DFT results

crystal	symmetry	case	theory	result
orthorhombic CaGa	Cmcm	-	r²SCAN, from the optical spectrum	plasma frequency of the Drude term 4.18 eV
monoclinic barium selenite	P21/m	-	HSE06+D3	magnetic moment 0.0 Bohr magnetons per atom
211 MAX phase Lu2SnC	-	-	a learned potential, at 300 K with vibrations, on a structure that the potential relaxed and DFT didn't	mean atomic volume at T = 300 K from a machine-learned force field with lattice vibrations 20.56 Å3/atom
trigonal Mg2IrPt2Zn	P3m1	-	r2SCAN meta-GGA	density ρ 13.23 g cm⁻³; signed distance to the hull of all other phases (positive above) 43 meV/atom; cohesive energy per atom 4.53 eV per atom; N(E_F) 0.207 per eV per atom
hexagonal K2SrP6	P6/mmm	-	r²SCAN+rVV10 with independent particles and HSE06's gap	high-frequency dielectric constant ε_∞ in the independent-particle approximation 6.37; variation of the optical absorption onset with polarisation 0.12 eV; photovoltaic efficiency limit for an absorber thickness of 500 nm 10.7 %; α at λ = 589 nm 0.44 per μm
rhombohedral BiAlTe	R-3m	start: r²SCAN	GW (G₀W₀@r²SCAN)	computed bandgap energy 0.8 eV
tetragonal SrYbPbH2	I4mm	-	r2SCAN meta-GGA	density ρ 7.59 g cm⁻³; cohesive energy per atom 2.98 eV per atom; N(E_F) 0.92 per eV per atom
tetragonal ditantalum boride	I4/mcm	-	r2SCAN meta-GGA	rms Fermi velocity 5.02 10⁵ m/s
tetragonal KCdAs	P4/nmm	temperature: 300, doping: 20	scattering in proportion to the density of states in r²SCAN with spin-orbit coupling	Seebeck coefficient at 300 K and an electron concentration of 10²⁰ cm⁻³ with a scattering rate proportional to the density of states 10 μV/K; thermopower at p = 10²⁰ cm⁻³ and T = 300 K with a scattering rate proportional to the density of states 87 μV/K
BaHf2SnO6	R3m	-	HSE06 hybrid DFT	computed bandgap energy 4.4 eV
trigonal SnB2O3F2	P31m	-	DFT (PBE)	high-frequency dielectric constant 3.30; frequency of the lowest Γ-point optical mode 113 1/cm; top of the phonon spectrum at Γ with the LO–TO correction applied 1172 1/cm; total bandwidth of hyperbolic dispersion 403 1/cm
RbH	Pm-3m	-	DD-RSH-CAM with spin-orbit coupling	computed bandgap difference (lowest direct − fundamental, DD-RSH-CAM) 0.96 eV